{"formula": "ordered Na₀.₇₅Li₀.₂₅Br", "sg": "Pm3̄m, no. 221", "xc": "PET-OMAD-S (machine-learned potential)", "remark": "doubtful: the cell and its end members may not have kept one structure", "alloy formation enthalpy from the Fm3̄m parent compounds NaBr and LiBr [meV atom⁻¹]": 21.51}